According to r²SCAN, orthorhombic W7N8 (Cmmm) has a shear modulus of 188 GPa and a Young's modulus of 475 GPa.

According to r²SCAN, hexagonal Cs2Sc18S21 (P-62m) has a volume of 20 Å³/atom.

At the r2SCAN+rVV10 level, trigonal Bi8W7Se12S14 (P3) shows a density of 7.14 g/cm³, an energy above competing phases of 16 meV/atom and a cohesive energy of 4.42 eV/atom.

At the r2SCAN+rVV10 level, monoclinic CdSnBr4 (C2/m) shows a net moment of 0.0 μB/atom.